With ωB97M-V/SMD//B3LYP-D4 with no outer waters, we obtain for [Sc(SO4)2(H2O)4]⁻ dissolved in water (pentagonal bipyramidal, singlet, ligand bound by 3 sulfuryl O; ligand, in any protonation state: sulfate) a partial charge on Sc from IAO population analysis of 1.36 e, an average IAO charge per SO4 ligand of -1.46 e, an average intrinsic atomic orbital (IAO) charge per coordinated water molecule of 0.14 e and a partial charge on the most positive H atom from intrinsic atomic orbital analysis of 0.443 e.